Simulation summary

gas-phase abstraction Nb((CH3)3CN)(N(CH3)2)3 + H → Nb(CH3C(CH2)(CH3)N)(N(CH3)2)3 + H2 / PBE0-D3(BJ)//ωB97X-D3(BJ) (remark: the same calculation in ωB97M-V missed its lab check on activation energies) / enthalpic barrier at 298 K from infinitely separated reactants along the doublet reaction path: 28.1 kJ/mol
amorphous oxide with a metal composition of In:Ga:Zn = 1:1:4, Zn atom (bonded to 5 O at 2.06 to 2.18 Å), pristine, quenched model 2 / r²SCAN with semicore states (remark: such values missed their lab check; a learned potential made the glass) / ⁶⁷Zn quadrupolar coupling constant C_Q: -7.2 MHz
isolated neutral Be–Pb atom pair, energy: CM frame, scattering: classical, potential: repulsive part, state: lowest found / scalar-relativistic LDA (remark: not checked against measurements) / cross section for momentum transfer at an energy of 100 eV: 2.72 Å² / cross section for momentum transfer at an energy of 300 eV: 1.52 Å² / cross section for momentum transfer at an energy of 1000 eV: 0.695 Å² / cross section for momentum transfer at an energy of 3000 eV: 0.303 Å²
otherwise H-covered Si0.75Ge0.25(001)-2×1, strained to the lattice of Si (−1.0%), reaction SiH2Cl2(g) → SiH2Cl* + Cl* (dissociative adsorption; SiH2Cl goes to the Ge atom and Cl to the Si atom) at the two atoms of one dimer (bare Si and bare Ge), 2.36 nm² cell / HSE06-D3(BJ)//r²SCAN+rVV10 (remark: r2SCAN+rVV10 missed its lab check on barriers; a barrierless path may exist; one random arrangement of the alloy) / E_a from the adsorbed state: 0.14 eV / transition state energy with respect to the isolated reactants: -0.40 eV / ΔE‡_rev: 1.90 eV / overall energy barrier (largest rise from any state to a later one): 0.14 eV
a shorted capacitor of polar (Pca21) Hf0.5Zr0.5O2 (001) between O-ended RuO2(100) electrodes, 8 cation planes thick, ordered alloy, rutile RuO2 strained to fit the film, abrupt single-domain model, polarization counted from cubic fluorite, polarized from bottom to top, with one O vacancy in the outermost layer at the top interface, one per 79 Å², neutral cell, planes counted from the interface that the polarization points away from / r²SCAN+rVV10 (remark: not checked against measurements; the film became distorted at an interface) / band shift due to the defect at cation plane 7, relative to E_F: -0.24 eV / band shift due to the defect at cation plane 8, relative to E_F: -0.28 eV
Lu2Ni2In (space group Cmmm, No. 65), structure optimized with r2SCAN, axes chosen so that b > a > c / HSE06 hybrid DFT / a-axis ρ₀λ figure of merit in the constant-mean-free-path approximation: 9.74 ×10⁻¹⁶ Ω m² / resistivity–mean free path product for transport along b, constant-λ approximation: 27.8 ×10⁻¹⁶ Ω m² / ρ₀λ product along c (constant mean free path approximation): 11.3 ×10⁻¹⁶ Ω m² / ratio λ/⟨σ⟩ of mean free path to direction-averaged conductivity (constant λ): 13.2 ×10⁻¹⁶ Ω m²
indium gallium zinc oxide (space group R3m, No. 160), As_Zn defect, modeled as ordered, charge state q = +3 / r2SCAN meta-GGA / As off-centering distance d_off: 0.14 Å
CaPd2As2 (space group I4/mmm, No. 139), crystal structure from r2SCAN / r²SCAN with spin–orbit coupling + Boltzmann transport with a constant mean free path (remark: the same calculation in r2SCAN missed its lab check) / ordinary R_H at 295 K (H ∥ a, low-field limit, negative if electron-like): -0.413 ×10⁻¹⁰ m³/C / normal Hall coefficient at 295 K in a weak magnetic field parallel to c (negative for n-type conduction): -0.416 ×10⁻¹⁰ m³/C / ordinary ⟨R_H⟩ (295 K, B → 0, orientation average): -0.414 ×10⁻¹⁰ m³/C
gas-phase dissociation InMe3(py)⁺ → InMe3⁺ + pyridine, py: pyridine / ωB97M-V//ωB97X-D3(BJ) (remark: not checked against measurements) / 0 K dissociation energy: 1.62 eV
gallium nitride, B_N defect, B shifted off its lattice site (interstitial-like, adjacent vacancy), net defect charge +4, no phonon scattering by carriers, direction-averaged / r²SCAN + T-matrix and Boltzmann transport (remark: this method missed its lab check on dopants that give free carriers; the defect's scattering is probably a little low; rough, as it's largely extrapolated to long waves; rough, as a distortion around the defect is nearly unstable) / 300 K lattice thermal conductivity at a defect density of 1E21 cm-3: 16.4 W/mK
gas-phase dissociation MoCp(CO)2 → Mo(CO)2 + Cp / ωB97M-V//ωB97X-D3(BJ) (remark: not checked against measurements; a ground state's spin is unsure) / BDE(0 K): 4.48 eV
Rh(CH3C(O)CHC(CH2)O)(C2H4)2 adsorbed on Rh(111) precovered with 15.9 Si per nm², slab cell with a surface area of 1.57 nm² / rev-vdW-DF2 / shortest Rh–Si bond length between adsorbate and surface: 2.36 Å / shortest C–Si bond length between adsorbate and surface: 1.94 Å / shortest O–Si bond length between adsorbate and surface: 1.70 Å / maximum Rh-C bond length within the adsorbate: 2.29 Å / max. C-C bond length (adsorbate): 1.51 Å / r(Rh–O) within the adsorbate: 2.23 Å
amorphous In-Ga-Zn oxide (In:Ga:Zn = 5:1:3), O atom (bonded to 2 In and 1 Ga at 1.87 to 2.23 Å), defect-free, quenched sample 1 / r²SCAN with semicore states (remark: such values missed their lab check; a learned potential made the glass) / C_Q (e²qQ/h) of ¹⁷O: 3.66 MHz
the second transition state in the aqueous cleavage of the Ge-Si bond of Ge(GeH3)2(OH)-SiH3 (a cluster model of SiGe) by OH⁻, 3 further explicit waters, etchant at 1 mol/L, associative path; at this point: Ge-Si breaks / B3LYP-D4/C-PCM / Ge–Si distance to the leaving group: 3.540 Å / magnitude of the imaginary frequency ν‡: 48 cm⁻¹
reaction Ni(iPr-dad)2* + O* → Ni(CH3CH(CH3)NCHCHNC(CH3)CH3)(iPr-dad)* + OH* on Ni(111), iPr-dad: 1,4-diisopropyl-1,4-diazabutadiene / r²SCAN+rVV10//rev-vdW-DF2 (remark: this method puts whole depositions too far uphill; its magnetic state may differ from rev-vdW-DF2's) / surface reaction energy ΔE, each adsorbate in its own cell: -1.24 eV
P21/c Hf0.5Zr0.5O2 with 6.25% of the cations replaced by Sn, Hf15Zr15Sn2O64 SQS supercell, one configuration, matched to the polar phase's (001) plane at 0% biaxial strain, own lowest-energy orientation / r²SCAN+rVV10 / beta angle of the monoclinic unit cell: 98.5 degrees / V per cation: 34.41 Å³ / mean in-plane stress (tensile positive): -0.3 GPa
clean (0001) surface of ruthenium, surface Ru atom (bonded to H and 9 Ru; level with the adsorbate-free surface's top heavy atom) beside the adsorbed product of the step SiMe3* → SiMe2* + Me* (earlier: SiMe3(NMe2) dissociates at its bond to NMe2), surface coverage 0.99 nm⁻² / RPBE ΔSCF on r²SCAN+rVV10 geometries (remark: its lab check passed, but had no case like this; the product may have lower forms) / Ru 3d5/2 binding energy (referenced to the Fermi level, calibrated to one measured line): 279.62 eV / Ru 3d5/2 binding energy shift relative to the substrate peak: -0.38 eV
gas-phase dissociative ionization e⁻ + SiF3(StBu) → SiF2(StBu) + F⁺ + 2 e⁻ / ωB97M-V//ωB97X-D3(BJ) (remark: not checked against measurements) / minimum energy thermochemically required for the reaction at 0 K: 24.33 eV
amorphous Si3N4 with 4.3 NH2 and 4.3 NH per nm², reaction N-H* + Ru(EtCp)2 → N-Ru(EtCp)* + EtCpH (Ru(EtCp)2 = bis(ethylcyclopentadienyl)ruthenium) at a full inhibitor layer of 1,2,4-triazole (bound by triazole + NH2* → C2H2N3* + NH3; 3.4 per nm²), 1.16 nm² cell, gas at 10 Pa / transition-state theory on r²SCAN+rVV10 (remark: not checked against measurements; its edge-sharing tetrahedra may be unusually reactive; one patch of a glass that a learned potential made; the slab has a lower form; with estimated vibrations) / Arrhenius activation energy E_a with the adsorbed state as initial state, T = 250 °C: 3.10 eV / log10 of the prefactor of the reaction from the adsorbed state in s⁻¹ at 250 °C: 12.9 / log10 of the rate constant from the adsorbed state in s⁻¹ at 250 °C: -16.9 / base-10 logarithm of the reverse rate coefficient in s⁻¹ at 250 °C: 2.7 / E_a,des of the gaseous product at 250 °C (Arrhenius): 0.81 eV / log10(ν_des / s⁻¹) of the gaseous product at 250 °C: 18.4
yttrium and vanadium co-doped ZrO2, monoclinic P21/c polymorph, 9.38% and 9.38% of cation sites respectively, no applied stress, one SQS realization with cell contents Zr26Y3V3O64 / r²SCAN+rVV10 / mean static k value at fixed strain: 22.8 / lowest principal static dielectric constant at constant strain: 17.8 / intermediate principal static κ at fixed strain: 24.2 / highest principal component of the static clamped-strain permittivity: 26.2
bare Cu(111), surface Cu atom (bonded to 9 Cu, and to Cl and Mo of the adsorbate; 0.1 Å above the adsorbate-free surface's top heavy atom) beside the adsorbed product of the step MoOCl4 → MoOCl3* + Cl*, coverage 1.14 per nm² / r²SCAN ΔSCF on r²SCAN+rVV10 geometries (remark: its lab check passed, but had no case like this; may be in another magnetic state; the product may have lower forms) / Cu 2p3/2 binding energy (referenced to the Fermi level, calibrated to one measured line): 932.51 eV / Cu 2p3/2 binding energy shift relative to the substrate peak: -0.29 eV / initial-state Cu 2p3/2 chemical shift referenced to the substrate signal: -0.20 eV / ΔBE_final(Cu 2p3/2) vs. substrate peak: -0.09 eV
gas-phase MnO(OH)2 fragmentation yielding MnO(OH) and OH / CCSD(T)//ωB97X-D3(BJ) (remark: not checked against measurements; some of this molecule's thresholds have a large triples correction; spin-contaminated) / BDE(0 K): 3.41 eV
the reaction CH2CH* → C2H2* + H* on W(110) / optB88-vdW//rev-vdW-DF2 (remark: the same calculation in rev-vdW-DF2 missed its lab check) / activation energy from the adsorbed reactant: 0.13 eV
the reaction CH3CH(CH3)NCHCHNC(CH3)CH3* → CH3CH(CH3)NCHCHNC(CH2)CH3* + H* on Al/Ni-terminated NiAl(110) / harmonic transition-state theory on r²SCAN+rVV10//rev-vdW-DF2 (remark: the same calculation in rev-vdW-DF2 missed its lab check on barriers) / log10(k_f/s⁻¹) at 200 °C: 4.7 / log10(k_f/s⁻¹) at 300 °C: 6.1 / log10(k_f/s⁻¹) at 400 °C: 7.1 / log10 of the reverse rate constant in s⁻¹ at 300 °C, per site at unit coverages: 5.5
gas-phase reaction MoF4 + H2 → MoHF3 + HF / PBE0-D3(BJ) (remark: not checked against measurements) / ΔH(298 K) of reaction: 60.1 kJ/mol / reaction entropy ΔS_r (298 K, 1 bar): 22 J/(mol K)
HfZrO4 (space group Pc), N on O's site, polar orthorhombic phase, Hf and Zr in alternate (001) planes, charge 0, spin 1/2, on the O site with 2 Hf and 1 Zr at a mean 2.11 Å, about C1 symmetry, nucleus: O with 2 Zr at 2.13 to 2.26 Å and 2 Hf at 2.14 to 2.24 Å, 2.78 Å from the atom with the most spin / HSE06 hybrid DFT (remark: this charge is never the stable one) / net p-electron spin within the atom's projector augmented-wave sphere: 0.020 electrons
P21/c monoclinic phase of ZrO2 with Sr dopants at 3.12% of cation sites and charge-neutralizing O vacancies at 1.56% of sites, Zr31SrO63 SQS supercell, one configuration, matched to the polar phase's (111) plane at +2% biaxial strain, own lowest-energy orientation / r²SCAN+rVV10 / effective coordination number of Sr: 5.8 / average bond length of Sr: 2.418 Å / effective coordination number of Zr: 6.6 / average bond length of Zr: 2.138 Å / effective coordination number of O: 3.3 / average bond length of O: 2.137 Å
CH3NCH adsorbate on the Al/Sc-terminated Al3Sc(111) facet / r²SCAN+rVV10//rev-vdW-DF2 (remark: the same calculation in rev-vdW-DF2 missed its lab check) / energy of formation from CH4(g), NH3(g) and H2(g): 1.89 eV
[Ti(NO3)(OH)(H2O)4]²⁺ complex in water, pentagonal bipyramidal, singlet, ligand bound by 2 O; ligand, in any protonation state: nitrate / B3LYP-D4/C-PCM with no outer waters / largest harmonic vibrational wave number ν̃: 3814 cm⁻¹
oxygen vacancy (V_O) in the vicinity of the β-Ga2O3(-201)/amorphous Al2O3 interface, 5.4 Å into the amorphous Al2O3 from interface 2, at a site bonded to 3 Al, Fermi level at the VBM of β-Ga2O3, against O2 molecules / r2SCAN meta-GGA (remark: one site in one model; not converged with the cell's size; not checked against measurements) / defect formation energy in charge state +1: 3.25 eV
carbon (space group Fd-3m, No. 227), V_C–V_C, charge 0, spin 1, about C2 symmetry, nucleus: C with 4 C at 1.53 to 1.55 Å, 2.43 Å from the atom with the most spin, mean of 6 alike / PBEsol on HSE06 geometries (remark: the ground state is unsure; may be spin-contaminated) / isotropic ¹³C hyperfine coupling constant: 8.71 MHz / ¹³C anisotropic hyperfine parameter b (A∥ = a + 2b): 1.19 MHz / Voronoi spin population of the atom: 0.018 electrons
wurtzite Al0.83Sc0.17N with Lu on 16.7% of the cation sites, stress-free, one quasi-random Al32Sc8Lu8N48 cell, uniform polarization reversal through the layered hexagonal structure / r2SCAN meta-GGA (remark: the same calculation in r2SCAN+rVV10 missed its lab check; real films switch at far lower fields) / intrinsic coercive field for forward switching, from the steepest slope of the energy path: 17.4 MV/cm / homogeneous-switching coercive field from the path's steepest slope, backward: 19.0 MV/cm